Calculated properties

[a learned potential, harmonic, on a structure that the potential relaxed and DFT didn't] GaInTeS2 in No. 36: frequency of the softest zone-centre optic mode with a machine-learning interatomic potential (negative when imaginary) = 33 cm-1, highest Γ-point phonon frequency without LO-TO splitting (machine-learning potential) = 386 cm-1, lowest vibrational wavenumber among modes that double the unit cell (machine-learned force field, negative when imaginary) = 18 cm-1, imaginary soft-mode frequency from an ML potential (most negative value, 0 if none) = 0 cm-1, highest phonon wavenumber calculated with a machine-learning force field = 416 cm-1, average phonon frequency from a machine-learning interatomic potential = 177 cm-1
[PBEsol+DMFT at 600 K with U = 13 eV] O'3-NiNaO2 in No. 12, u: 13.0, double counting: following, bands: pbesol, kelvin: 600: smaller of the magnetic-ion shares of the valence and conduction band edge states in DMFT, taken as 0 when no gap exists or a wide band sets it = 0.00 %
[AFQMC on cohesion (with the RPA's size correction)] Sc2TiO5 in Cmcm: cohesive energy from auxiliary-field quantum Monte Carlo = 6.866 eV atom⁻¹, relative correlation contribution to the cohesive energy = 33 %
[derived from DFT (r2SCAN)] CuCsO in No. 139: energy gap Eg of the r²SCAN calculation used as input to G₀W₀ = 1.30 eV